Computed values

## Ba4P6N12S (space group I-43m)
r²SCAN+rVV10 results
bulk modulus B_0: 159 GPa

## NiSi₂YZn (space group P4/nmm)
r2SCAN meta-GGA results
volume: 16 Å³/atom